DFT results

Formula; Space group; Case; Method; Average DOS within approximately ±0.2 eV of the Fermi level [states/eV per atom]; E_strain [meV atom⁻¹]; Stress along the uniaxial loading direction (positive for tension) [GPa]
monoclinic ordered Sr₀.₅Ca₀.₅N₂; C2; uniaxial [010] strain of +2%; r2SCAN; 0.442; 1.171; 1.257